{"compound": "a-SiO2 (4.1 Si-CH3/nm²)", "system": "surface O atom (bonded to Si, and to Hf of the adsorbate; 0.5 Å below the adsorbate-free surface's top heavy atom) beside reacted HfCl4 (split into Cl3Hf (on O) and Cl (on Si)), θ = 0.69 nm⁻²", "method": "r2SCAN+rVV10", "remark": "one small patch, and a learned potential made the glass; other products may be lower", "r(O-Si) [angstrom]": 1.64, "O–Hf(ads) bond length [angstrom]": 1.89}
{"compound": "beta-trisilicon tetranitride", "system": "O–O complex (O(i)–O(i)), defect charge 0, C1 point symmetry", "method": "DFT (r2SCAN)", "remark": "further local modes may be missing", "2nd shortest O–Si bond length at the defect [angstrom]": 1.603, "defect bond length d_O-Si (shortest) [angstrom]": 1.579, "N–N bond length at the defect [angstrom]": 1.244, "total spin moment m_spin [μB]": 0}